DFT results

| compound | space group | system | theory | remark | result |
|---|---|---|---|---|---|
| Cd3SSe2 | P3m1, #156 | point defect In_Cd (site 3 of 6), substituted fraction x = 1/18 | HSE06 | doubtful: it includes the strain energy of another functional's geometry | substitution energy E_sub 1.03 eV |
| ordered ZnS0.125Se0.125Te0.75 | Pmm2, #25 | point defect Va_Zn^0 (next to 1 S, 1 Se and 2 Te), pure-element reservoirs, 32-atom supercell | r2SCAN+D3(BJ) | doubtful | formation enthalpy 2.46 eV |